Computed values

orthorhombic TiAg₂BaS₄ (0 1 0) surface [I222, No. 23], 2 S termination above BaAg₂Ti, from the bulk band edges by HSE => electron affinity χ 4.2 eV
orthorhombic NbPr₃O₇ (0 0 1) surface [Cmcm, No. 63], a half-occupied layer of PrNb termination above 2 O, from the bulk band edges by r²SCAN (remark: 4f levels left out) => electron affinity χ 2.3 eV
cubic Zn₄P₆N₁₂Se (1 0 0) surface [I-43m, No. 217], 2 N termination above P₄Se, from the bulk band edges by HSE => electron affinity χ 2.5 eV
orthorhombic TaBaRbS₄ (1 0 0) surface [Pnma, No. 62], S (out of BaS) termination above Ba, from the bulk band edges by r2SCAN+rVV10 => electron affinity χ 2.0 eV
orthorhombic Mg₂BO₃F (1 1 1) surface [Pnma, No. 62], a half-occupied layer of Mg₂B₂O₆ termination above F, from the bulk band edges by r²SCAN => electron affinity χ 1.4 eV
titanite-type CaSi₂O₅ (1 0 -1) surface [C2/c, No. 15], a half-occupied layer of SiO₂ termination above O, from the bulk band edges by HSE => electron affinity χ 0.9 eV
KOH·4H2O [P21/c], (010) surface, ending in H over H and O, from the bulk band edges by HSE => electron affinity χ 0.2 eV
triclinic AgOF (0 0 1) surface [P-1, No. 2], a half-occupied layer of O termination above a half-occupied layer of O and Ag, from the bulk band edges by r²SCAN => electron affinity χ 4.7 eV
CuInSeS [Cc], (11-1) surface, ending in Se over In, from the bulk band edges by HSE => electron affinity χ 4.7 eV
tetragonal zinc manganite (1 0 1) surface [I4₁/amd, No. 141], a half-occupied layer of Mn termination above Zn, from the bulk band edges by r2SCAN+U => electron affinity χ 2.8 eV
Ba2SnF8 [C2/m], (110) surface, ending in F over Ba, from the bulk band edges by HSE => electron affinity χ 1.7 eV
triclinic Ba₃Te₄O₁₁ (0 0 1) surface [P-1, No. 2], O (out of BaO₃) termination above Te, BaO₂ (out of BaO₃) and O, from the bulk band edges by r²SCAN => electron affinity χ 1.5 eV
CaMnO3 [Pnma], (001) surface, ending in 2 O over O, from the bulk band edges by HSE => electron affinity χ 4.8 eV
monoclinic In₂Se₅ (1 1 -2) surface [C2/m, No. 12], Se termination above In, from the bulk band edges by HSE => electron affinity χ 4.3 eV
orthorhombic V₂Pt₃S₈ (1 1 0) surface [Pbam, No. 55], Pt termination above S, S and V, from the bulk band edges by HSE => electron affinity χ 4.8 eV
monoclinic USb₂O₆ (1 0 1) surface [C2/m, No. 12], O (out of SbO₂) termination above O, SbO (out of SbO₂) and U, from the bulk band edges by HSE => electron affinity χ 3.9 eV
tetragonal PdSrF₄ (1 1 2) surface [I4/mcm, No. 140], F termination above 2 F, from the bulk band edges by HSE => electron affinity χ 4.4 eV
YCu2O4 [I41/a], (101) surface, ending in O over O and 3 Cu, from the bulk band edges by HSE => electron affinity χ 6.8 eV
orthorhombic RhYO₃ (1 0 0) surface [Pnma, No. 62], 2 O termination above Y, from the bulk band edges by HSE => electron affinity χ 3.0 eV
PbTiO3 [P21/m], (011) surface, ending in Pb over O, from the bulk band edges by HSE => electron affinity χ 2.1 eV
monoclinic Mg₂Ge₂As₃P (3 0 -1) surface [C2, No. 5], Mg₂Ge₂As₃P termination above Mg₂Ge₂As₃P, from the bulk band edges by r²SCAN => electron affinity χ 3.9 eV
orthorhombic Ga₆Ca₅O₁₄ (1 0 0) surface [Cmc2₁, No. 36], CaGa₂O₄ termination above 2 O, from the bulk band edges by HSE => electron affinity χ 2.9 eV
cubic RhScTe (1 0 0) surface [F-43m, No. 216], a half-occupied layer of Rh termination above ScTe, from the bulk band edges by r²SCAN => electron affinity χ 2.9 eV
monoclinic La₄N₂Se₃ (1 1 0) surface [C2/c, No. 15], Se termination above La, from the bulk band edges by r2SCAN+rVV10 => electron affinity χ 3.2 eV